Crystal & Space group & Case & Functional & Remark & Result \\
\hline
4H-SiC & P63mc & Cl on C's site next to Ga on Si's site, 4H polytype, charge -1, spin 1/2, on the hexagonal site of C and the hexagonal site of Si, about C1 symmetry, nucleus: Si with 3 C at 1.83 to 1.84 Å, 1 Cl at 2.45 Å and 3 Si at 2.63 to 2.64 Å, with the most spin & r2SCAN on HSE06 geometries & - & net spin within the atom's Voronoi cell 0.304 electrons \\
theta-Al2O3 & - & Si substituting for Al, on the Al site with 4 O neighbours at a mean 1.77 Å, net spin 0 μB at charge +1 and 1 μB at charge 0 & DFT-r2SCAN & one charge is never the lowest (negative U); this method missed its lab check & (+/0) donor level above the valence band 5.35 eV; (+/0) donor level below the conduction band 0.22 eV \\
NbAs (niobium arsenide) & I41md, no. 109 & freestanding 0.69-nm-thick (100)-oriented thin film, 4 atomic layers, with 2.4 N atoms/nm² adsorbed in an ordered layer on the top face & RPBE on rescaled r2SCAN geometries & not checked against measurements & adsorption energy per N atom relative to ½ N2 (negative = bound, no ZPE) -2.40 eV \\
c-BN & - & Ce substituting for B & DD-RSH-CAM & not converged with the cell's size; less sure for a partly filled d or f shell; not checked against measurements & (+/0) donor level above the valence band 4.21 eV; (+/0) donor level below the conduction band 2.33 eV \\
bare Cu(110) & - & C atom (in C2H5; bonded to 3 H and C) of the adsorbed product of the step ZnEt2 → ZnEt* + Et*, coverage 0.93 per nm² & r2SCAN on r2SCAN+rVV10 geometries & the product may have lower forms & C Bader charge (ground state) 0.01 e; Bader charge of C with the core hole (hole charge included) -1.12 e; core-hole-induced increase in the adsorbate's Bader electron count (overestimates CT) 0.51 \\
interstitial oxygen near the interface between amorphous HfO2 and the underlying amorphous In3GaZn2O8 & - & 4.3 Å into the amorphous In3GaZn2O8 from interface 2, bonded to 2 In + 2 Zn at charge +2, bonded to 3 In + 1 Zn at charge -2 & DFT-r2SCAN & one site in one model; includes a wider rearrangement of the stack; the defect moves or rebonds away from this site; not converged with the cell's size; the same calculation in HSE06 missed its lab check & effective correlation energy U_eff at charge state 0 0.12 eV \\
clean AlN(10-10) surface & - & ordered monolayer of the phosphonic acid C7H9O3P (R-PO(OH)2 → RPO3H* + H*, R = benzyl, H* on a surface anion) & optB88-vdW on rev-vdW-DF2 geometries & not checked against measurements; a small difference, which magnifies errors; at one density or more, protons moved, so the layer isn't quite the equation's product & differential reaction energy per molecule from 2.59 to 3.24 molecules/nm² (negative = favorable) -7.0 eV \\
adsorbate-free wurtzite ZnO(10-10) & - & ligand transfer O* + SiF4 → O-SiF3* + F*, which hands F to a top Zn atom (originally bonded to 3 O), 1.34 nm² cell & RPBE//r2SCAN+rVV10 & not checked against measurements; a higher saddle may lie on the way; the saddle covers only a later part of the step; the saddle covers only part of the step & activation energy of the reverse reaction 0.08 eV \\
otherwise unpassivated GaSb(110) surface & - & reaction C2H5* + H* → C2H6(g) (recombinative desorption) at two top atoms that face each other across a trough (Ga-C2H5 and Sb-H), 1.58 nm² cell & r2SCAN+rVV10 & - & Bader net atomic charge on the reacting Ga atom, transition state 0.53 e; Bader net atomic charge on the reacting Sb atom, transition state -0.26 e; Bader net atomic charge on the reacting H atom, transition state 0.03 e; Bader net atomic charge on the reacting C atom, transition state -0.39 e \\
Si2N2O & Cmc21 & vanadium (V, which isn't a vacancy) on Si's site, charge -2, spin 3/2, about C1 symmetry, nucleus: Si with 1 O at 1.64 Å and 3 N at 1.65 to 1.75 Å, 3.06 Å from the atom with the most spin & DD-PBE0 on HSE06 geometries & - & net spin within the atom's Voronoi cell 0.008 electrons \\
InAl3P4 & P-43m & Pd on In's site, an ordered alloy & r2SCAN with HSE06 band edges & less sure for a partly filled d or f shell; a charge may not be stable; the host's gap may be too narrow & (2+/+) double donor level above the valence band 0.13 eV; (2+/+) double donor level below the conduction band 2.27 eV \\
OH-terminated amorphous HfO2 (6.7 OH nm⁻²) & - & band of the bend of OH bonded to two Hf (mixed with the rock of CH3 bonded to Si; the lower in wavenumber of 2 such; 2 modes per cell) at the reacting site after the step O-H* + SiMe3(NMe2) → O-SiMe3* + HNMe2, 1.2 nm² cell & DFT-PBEsol & not checked against measurements; one small patch, and a learned potential made the glass; the product may have lower forms; rough, from few k-points & sum of the two in-plane components of the infrared intensity per cell 120 km/mol \\
bilayer of GaSe-type Ga2SSe (Se-Ga-Ga-S from the bottom) on GaSe in AbbA AccA stacking & - & sites lettered from the bottom, anions in capitals, strained to a common lattice & HSE06-D3(BJ) on r2SCAN+rVV10 geometries & not checked against measurements & ΔV (top vacuum − bottom vacuum) -215.6 mV \\
wurtzite-type Al0.67Sc0.33N with zinc substituted on 2.08% and hafnium on 2.08% of the cation sites & - & stress-free, one quasi-random Al30Sc16HfZnN48 cell, lowest unconstrained path found for polarization reversal in 48 formula units & r2SCAN+rVV10 & - & V‡ per cation site 22.06 Å3; (c/a)_TS 1.255; theoretical energy band gap (at the transition state) 2.01 eV \\
WO(C$_2$H$_4$)Cl$_3$(ads) → WOCl$_3$(ads) + C$_2$H$_4$(ads) on W(110) & - & - & r2SCAN+rVV10//rev-vdW-DF2 & this method puts whole depositions too far uphill & energy change of the surface reaction, each species adsorbed on its own -0.83 eV \\
gas-phase ion-pair formation e⁻ + YCl2(OtBu) → YCl(OtBu)⁺ + Cl⁻ + e⁻ & - & - & r2SCAN-D4//ωB97X-D3(BJ) & not checked against measurements & 0 K thermochemical threshold energy 7.51 eV \\
amorphous In-Ga-Zn oxide (In:Ga:Zn = 1:3:6) & - & Zn atom (with a share of the trapped electrons; neighbours O at 2.00, 2.04 and 2.09 Å; nearest metal Ga at 2.37 Å; 5.36 Å from the defect) at an O vacancy holding one H (charge -1; as H on metal; the missing O was bonded to 2 Ga and 2 Zn; nearest metals Zn at 1.8 Å, Zn at 2.2 Å, Ga at 2.7 Å, Ga at 3.1 Å and Ga at 3.4 Å) & DFT-r2SCAN & a learned potential made the glass; it may ionize in a larger cell; metals trap two of the electrons, and in HSE06 such forms are almost never as stable as charge +1 & Δns in the atomic sphere relative to the same atom without the defect 0.10 \\
amorphous In-Zn-O with In:Zn = 1:3 & - & O atom (bonded to 2 In and 3 Zn; to 1 In and 3 Zn without the defect; 3.81 Å from the defect) at interstitial H (charge -1; as a hydroxyl; nearest metals In at 2.6 Å, Zn at 2.7 Å, In at 2.7 Å, Zn at 2.9 Å and Zn at 2.9 Å) & HSE06 on r2SCAN geometries & such values missed their lab check; a learned potential made the glass; it may ionize in a larger cell; metals trap two of the electrons, and in HSE06 such forms are almost never as stable as charge +1; includes a lasting rearrangement of the glass & electric quadrupole coupling constant C_Q of the O-17 nucleus -2.87 MHz \\
zincblende ZnTe & - & Sn substituting for Zn, in its lowest form at each charge & DD-r2SCAN & not checked against measurements & (2+/+) double donor level above the valence band 0.77 eV; pressure coefficient of ε(+2/+1) − EV 1 meV/GPa; d[EC − ε(+2/+1)]/dP 105 meV/GPa \\
(2×1)-reconstructed Ge(100) surface with each dimer atom capped by a single H & - & etch step (*Ge)2(*GeH)GeH + HF(g) + H2O(g) → (*Ge)2GeHF + *GeH2 + H2O(g) (HF breaking the Ge-Ge dimer bond, with H2O as the proton's relay), 1.28 nm² cell & r2SCAN+rVV10 & not checked against measurements & E(slab with both reactants co-adsorbed) − E(slab) − ΣE(isolated molecules) -0.85 eV \\
amorphous In-Ga oxide (In:Ga = 1:1) & - & In atom (bonded to 6 O; to 5 O without the defect; 3.87 Å from the defect) at interstitial H (charge -1; as H on metal; nearest metals Ga at 1.8 Å, In at 1.9 Å, In at 3.0 Å, In at 3.6 Å and In at 3.7 Å) & HSE06 on r2SCAN geometries & such values missed their lab check, which had only other elements; a learned potential made the glass; usually not the lowest form at this charge; includes a lasting rearrangement of the glass & ¹¹⁵In quadrupolar coupling constant C_Q 162 MHz \\
gaseous SbMe2(NEtMe) & - & name: (ethylmethylamido)dimethylantimony & ωB97M-V//ωB97X-D3(BJ) & - & ΔE_relax (cation, neutral geometry → cation geometry) -0.57 eV \\
Si-doped layered hexagonal ZnO with charge-compensating cation vacancies (Si on 4.17%, vacancies on 4.17% of cation sites), layers held flat & - & stress-free, one quasi-random Zn44Si2O48 cell & DFT-PBEsol & not checked against measurements & a-axis lattice parameter 3.396 Å; c-axis length 4.463 Å \\
monoclinic ZrO2(001) hydroxylated to 7.5 bridged OH groups/nm² & - & surface Zr atom (bonded to 6 O, and to O of the adsorbate; 1.0 Å below the adsorbate-free surface's top heavy atom) beside the adsorbed product of the step O-H* + AlMe2(OiPr) → O-AlMe(OiPr)* + CH4, coverage 0.93 per nm² & PBEsol ΔSCF on r2SCAN+rVV10 geometries & its lab check passed, but had no case like this; its calibration, in a metal, may not carry over; the product may have lower forms; less sure for a transition metal in a compound & EB(Zr 3d5/2) (adsorbate-free surface E_vac = 0, calibrated to one experimental line) 186.17 eV \\
NH3 on Me-amd-precovered Ru(10-15) (2.4 Me-amd/nm²) & - & 1.69 nm² cell, Me-amd: N,N'-dimethylacetamidinate & rev-vdW-DF2 & - & shortest interfacial N–Ru bond, adsorbate N to surface Ru 2.21 Å; intramolecular N–H bond length of the adsorbed species 1.03 Å \\
zinc-blende GaAs & F-43m & B on Ga's site next to a vacancy of Ga, charge -2, spin 1/2, about Cs symmetry, nucleus: As with 4 Ga at 2.45 to 2.48 Å, 3.97 Å from the atom with the most spin, mean of 2 alike & DFT-HSE06 & the isotropic part lacks core polarization; in a test radical the isotropic part was over 25% off the all-electron value & principal HFCC A(⁷⁵As), smallest in magnitude 7.41 MHz; ⁷⁵As principal hyperfine coupling constant of intermediate magnitude 8.43 MHz; ⁷⁵As A-tensor principal value A3 (ordered by increasing magnitude) 58.1 MHz \\
wurtzite GaN & P63mc & Al on Ga's site next to a vacancy of N, net spin 1 μB at charge +2 and 0 μB at charge +1 & DFT-HSE06 & one charge is never the lowest (negative U); the pair isn't bound at some charges; from an extrapolated curve; such barriers missed their lab check, and real ones can be far lower & Eb,n (classical, CC diagram, q = +2 before capture) 0.87 eV \\
Ti3SiC2 & P63/mmc & interstitial Mo & optB86b-vdW on r2SCAN geometries & not checked against measurements & dissolution energy of Mo, referenced to bulk Mo 2.30 eV \\
amorphous Si40O70 cell representing SiOₓ at x = 1.75 & - & reaction Si-Si + HCl → Si-Cl + H-Si of one molecule with one Si-Si bond, at one 2.35 Å bond picked for a low transition state, with the attacked Si bonded to 3 O and 1 Si, and the leaving Si to 3 O and 1 Si at angles of 102°, 103° and 132° to the bond & r2SCAN on r2SCAN+rVV10 geometries & the same calculation in r2SCAN+rVV10 missed its lab check on reaction energies; the glass is a bond-switching model & ΔrE relative to the infinitely separated molecule and glass, negative if exoergic 0.40 eV \\
Fd-3m diamond doped to a level of 1.4×10²¹/cm³ by replacing 0.781% of its C with Sn & - & periodic array of neutral dopants, at the undoped r2SCAN lattice, no spin-orbit coupling & TASK on r2SCAN geometries & not checked against measurements & relative conduction band velocity at EF assuming one electron per dopant (doped over undoped, with the dopant-array band-folding correction) 0.99; unfolded conduction-band spectral weight at the Fermi level expected for one electron per dopant 84 %; site-projected CB weight on Sn (at the filling level for 1 electron/dopant) 1.0 %; wavefunction weight of the undoped conduction band on the replaced atom, at the nominal Fermi level for one electron per impurity atom 0.8 % \\
H_i near the Al2SiO5/GaN(0001) interface & - & 2.3 Å into the amorphous Al2SiO5 from interface 2, the N face, (000-1), of GaN against Al2SiO5, bonded to 2 O at charge +1, bonded to 1 Al at charge -1 & DFT-r2SCAN & one site in one model; shallow levels aren't counted & most stable defect charge state with the Fermi energy at the valence-band maximum of GaN 1 e; stable charge q at the GaN conduction-band edge Fermi level position -1 e \\
rutile SnO2 & - & Ca substituting for Sn, in its lowest form at each charge & HSEsol & the supercell may bias an open shell's anisotropy; not checked against measurements & rate of change of formation energy with (001) in-plane biaxial tensile strain at charge 0 -202 meV/%; formation energy change per unit tensile strain under [100] uniaxial stress, defect charge 0 -40 meV/% \\